Computed values

InSb (F-43m) with N on 6.25% of the Sb sites (9.0×10²⁰ cm⁻³), periodic array of neutral dopants, at the undoped r2SCAN+rVV10 lattice, no spin-orbit coupling | TASK on r2SCAN geometries (remark: not checked against measurements; the doped cell's gap is inverted; the doped cell is a semimetal) | electron–dopant scattering potential (rms matrix element × cell volume) for states 0.96 Å⁻¹ apart and 0.72 eV from the band edge: 170 eV Å³